Simulation summary

DFT-r2SCAN predicts that TiHfCN (#119) has a lattice constant a of 4.447 Å, a lattice constant c of 8.921 Å, a density of 9.503 g/cm³ and a mean distance to the nearest neighbour of 2.204 Å. DFT-r2SCAN gives GaInSb2 (P3m1) a volume of 32.1 Å³ per atom. RPBE gives InGaNSb (#25) a theoretical band gap of 0.00 eV. DFT-PBE predicts that rock-salt YN (#225) has a shear modulus (Hill average) of 122.0 GPa, a Young's modulus (Hill average) of 291.9 GPa, an elastic constant C11 of 317.0 GPa, an elastic constant C12 of 81.62 GPa and an elastic constant C44 of 125.0 GPa.